First-principles data

* V_O–F complex near the a-Al₂O₃/a-InGaZnO₄ interface, at a depth of 1.5 Å in amorphous InGaZnO₄ from interface 1: r²SCAN (remark: one site in one model; a nearby site is lower; a lower state of another sort isn't counted; a lower structure may be missing; not checked against measurements) binding energy (positive if bound) relative to interstitial F 6.3 Å into the amorphous InGaZnO₄, Fermi level at the VBM of amorphous InGaZnO₄ 1.15 eV, binding energy versus interstitial F 6.3 Å into amorphous InGaZnO₄, positive if bound, EF at the center of the a-InGaZnO₄ band gap 1.92 eV